Simulation summary

compound  symmetry  system  method  remark  result
In-Ga-Zn oxide (amorphous, 1:1:4 metal atomic ratio)  -  Zn atom (neighbours O at 1.88, 1.89 and 1.91 Å; nearest metal Zn at 2.87 Å; 2.3 Å from the defect) at an O vacancy holding one H (charge 0; as H on metal; the missing O was bonded to 1 Ga and 2 Zn; nearest metals Ga at 1.9 Å, Zn at 2.0 Å, Zn at 2.3 Å, In at 2.8 Å and Zn at 3.5 Å)  r²SCAN  not checked against measurements; a learned potential made the glass; it may ionize in a larger cell; the isotropic part lacks core polarization; this form is never the stable one in HSE06  isotropic ⁶⁷Zn hyperfine coupling 15.6 MHz; principal ⁶⁷Zn hyperfine value (smallest in size) 14.1 MHz; principal ⁶⁷Zn hyperfine value (middle in size) 14.8 MHz; principal ⁶⁷Zn hyperfine value (largest in size) 17.9 MHz
zinc-blende gallium arsenide  -  oxygen–arsenic complex (O_As–As_Ga), charge 0, spin 1/2, about C3v symmetry, nucleus: Ga with 1 O at 1.98 Å and 3 As at 2.45 to 2.51 Å, 3.82 Å from the atom with the most spin, mean of 3 alike  HSE06  this charge is never the stable one; the cell is far too small for this state; the isotropic part lacks core polarization  isotropic ⁶⁹Ga hyperfine coupling a 430 MHz; axial ⁶⁹Ga hyperfine coupling b (A∥ = a + 2b) 6.29 MHz
WO3  P21/c  Pt on W's site  r2SCAN with HSE06 band edges  -  zero phonon line (hole capture at charge -2) 1.58 eV; relaxation energy (hole capture at charge -2) 0.69 eV; classical barrier to nonradiative capture (hole capture at charge -2) 0.28 eV
In-Ga-Zn oxide (amorphous, 10:1:1 metal atomic ratio)  -  In atom (bonded to 5 O; 3.82 Å from the defect) at an O vacancy holding one H (charge +1; as H on metal; the missing O was bonded to 2 In and 1 Ga; nearest metals Ga at 2.0 Å, In at 2.3 Å, In at 2.7 Å, Zn at 3.7 Å and Ga at 3.8 Å)  LAK on r2SCAN geometries  such values missed their lab check, which had only other elements; a learned potential made the glass  quadrupole coupling C_Q of ¹¹⁵In 235 MHz
a 3-atom Au cluster on monolayer 1T-PtSe2  -  lowest form found, unreacted with the surface  GGA-PBEsol  the same calculation in r2SCAN+rVV10 missed its lab check  binding energy per atom against isolated adatoms (positive if bound) 0.64 eV; energy to detach one atom as an isolated adatom 1.13 eV; energy per atom relative to the bulk metal 1.39 eV; binding energy per atom against free atoms (positive if bound) 2.34 eV
pristine (0001) facet of hexagonal-phase La2O3  -  O atom (in OH; bonded to H, and to 2 La of the surface; accepting an H bond from O) of reacted H2O2 (split into 2 × OH (on La)), adsorbed at an areal density of 0.83/nm²  HSE06 ΔSCF on r2SCAN+rVV10 geometries  not checked against measurements; other products may be lower; a little less sure, as it converged slowly  core-level O 1s binding-energy shift (relative to O bonded to H and O in gaseous H2O2) -5.77 eV
splitting of chemisorbed SiHCl2 into adsorbed SiHCl and a chlorine adatom on Si-terminated MoSi2(112) with the tetragonal structure  -  -  harmonic transition-state theory on rev-vdW-DF2  this method missed its lab check on barriers; no saddle, as the path falls straight to the products  log10 of the forward rate constant in s⁻¹ (200 °C) 9.7; log10 of the forward rate constant in s⁻¹ (300 °C) 10.1; log10 of the forward rate constant in s⁻¹ (400 °C) 10.4; log10 of the backward rate constant in s⁻¹ (300 °C, per site at unit coverages) 6.9
elementary step SiH2I2* → SiHI2* + H* on the Ni/Si-terminated NiSi(111) surface precovered by 1.9 Me-amd nm⁻²  -  1.54 nm² cell, Me-amd: N,N'-dimethylacetamidinate  harmonic transition-state theory on r2SCAN+rVV10//rev-vdW-DF2  the same calculation in rev-vdW-DF2 missed its lab check on clean surfaces' barriers; the layer rearranges into a higher form than its reference, and a lower one may exist; the search may have missed a lower arrangement of the layer; getting through the layer probably has a higher barrier; only an estimate, as no saddle converged  log10 of the backward rate constant in s⁻¹ (300 °C, per site at unit coverages) 0.5; log10 of the reaction probability per collision from the gas (300 °C, if the layer doesn't block it) 0.0
C54-type TiSi2(001), clean and reconstructed, after F adsorption at 3.8 nm⁻²  -  reaction 1/2 F2(g) → F(surface), 1.57 nm² surface cell  rev-vdW-DF2//r2SCAN+rVV10  not checked against measurements; a rebuilt layer, which a real surface needn't reach  mean reaction energy (from zero up to this coverage) -4.46 eV; mean reaction energy (from 0.6 per nm² up to this coverage) -4.47 eV
(Zn, Zr)-codoped w-AlN with Zn on 16.7% and Zr on 16.7% of cation sites  -  (0001) layer under equibiaxial strain of +1%, one Al32Zn8Zr8N48 special quasi-random cell, domain-wall-free polarity inversion through the h-BN-like layered structure  r²SCAN  the same calculation in r2SCAN+rVV10 missed its lab check; real films switch at far lower fields  intrinsic coercive field from the path's steepest slope (forward) 23.7 MV/cm; intrinsic coercive field from the path's steepest slope (backward) 23.4 MV/cm
wurtzite aluminum nitride  -  iridium at the aluminum position (Ir_Al), net spin moment: 0 μB for charge +2, 1 μB for charge +1  DD-r2SCAN  -  transition level above valence band (+2/+1) 1.97 eV; transition level below conduction band (+2/+1) 4.68 eV
tantalum diboride  No. 191  oxygen trapped by the boron vacancy, O adjacent to 1 B, including the cost of creating the vacancy, H2O as O source with H2 as by-product, elemental reservoir for the removed B  r2SCAN+rVV10 on rescaled r2SCAN geometries  not checked against measurements; the real crystal is probably full of vacancies, unlike this ideal one  solution energy (without zero-point energy) 2.77 eV; solution energy (with zero-point energy from r2SCAN) 2.57 eV